Calculated properties

Calculations on Hf4Se (space group I-42d) with r2SCAN yield a compression modulus of 121 GPa.
Calculations on InZr2Te4 (space group P2/m) with r2SCAN yield a compression modulus of 26 GPa.